Calculated properties

Within PET-OMAD-S (machine-learned potential), monoclinic Mo5Ti2 (C2/m) is found to have a shear modulus (Hill average) of 68.29 GPa, a Young's modulus (Hill average) of 184.4 GPa, a Poisson's ratio (Hill average) of 0.350, a longitudinal speed of sound in a polycrystal of 5.757 km/s, a transverse speed of sound in a polycrystal of 2.766 km/s and an elastic Debye temperature of 373.0 K.
Within sX-LDA, trigonal AgScSe2 (P3m1) is found to have a theoretical band gap of 1.99 eV.
Within LDA+SOC, tetragonal Zr2Mn2CSi2 (I4/mmm) is found to have a density of states within about 0.2 eV of the Fermi level of 0.719 states/eV per atom, a largest spin moment on one atom of 0.714 μB and a largest orbital moment on one atom, in size of 0.007 μB.
Ru2As2TeSe (P-1) was studied in r²SCAN+rVV10, where its electron effective mass equals 0.85 electron masses.
Within HSE06, Zn4HgSeTe4 (P1) (+2.4% biaxial strain in the (001) plane) is found to have a lattice constant a of 6.288 Å, a lattice constant b of 7.681 Å, a lattice constant c of 7.411 Å, a density of 5.896 g/cm³, a mean distance to the nearest neighbour of 2.613 Å and a shortest distance from Te to its first shell of neighbours of 2.662 Å.
Within vdW-DF-cx, tetragonal ScBiOS2 (P4/nmm) (remark: without LO-TO splitting) is found to have a highest zone-center phonon of 480 cm⁻¹.
In experiments on Ni (Fm-3m), the shear modulus is 76 GPa (fcc), the Young's modulus is 207 GPa (fcc, average) and the C11 is 246.5 GPa (fcc). Ni (Fm-3m) was studied in r2SCAN, where its density of states within about 0.2 eV of the Fermi level equals 1.296 states/eV per atom, its mean Fermi velocity equals 3.390 10⁵ m/s, its spin polarisation near the Fermi level equals -78.27 %, its shear modulus (Hill average) equals 105.2 GPa, its Young's modulus (Hill average) equals 271.3 GPa and its elastic constant C11 equals 303.4 GPa.
Within GW (G₀W₀@r²SCAN), monoclinic Zn2CdMg3S6 (Cm) is found to have a theoretical band gap of 4.05 eV.
Within r2SCAN, rhombohedral Al5In2P5As2 (R3m) is found to have a lattice constant a of 3.995 Å, a lattice constant c of 68.65 Å, a density of 3.514 g/cm³ and a mean distance to the nearest neighbour of 2.420 Å.
In the lab, unstrained GaN (sphalerite, F-43m) shows a refractive index of 2.3 (298 K, average between LO phonon and gap (n infinity)). beta-GaN (+1.6% uniaxial strain along [110]) was studied in HSE06+BSE, where its refractive index at 589 nm with excitons equals 2.579.
Sc2MnNi (P4/mmm) was studied in HSE06, where its density of states within about 0.2 eV of the Fermi level equals 0.511 states/eV per atom, its spin polarisation near the Fermi level equals 7.24 % and its largest spin moment on one atom equals 4.348 μB.
In experiments on CaCO3 (calcite) at ambient pressure, the refractive index is 1.658 (at 589 nm, one index of a birefringent crystal). post-aragonite CaCO3 (at 8 GPa) was studied in HSE06+BSE, where its binding energy of the lowest direct exciton equals 1.714 eV, its energy of the lowest bright exciton equals 5.826 eV and its refractive index at 589 nm with excitons equals 1.871.